Calculated properties

| compound | symmetry | method | density [g/cm³] | energy above competing phases [meV/atom] | cohesive energy [eV/atom] | states at Fermi level [per eV per atom] |
|---|---|---|---|---|---|---|
| Ca4In2O | I41/amd | r²SCAN | 4.03 | 24 | 3.55 | 0.14 |
| Bi2Be2Na | I4/mmm | r²SCAN | 6.52 | 202 | 2.60 | 0.15 |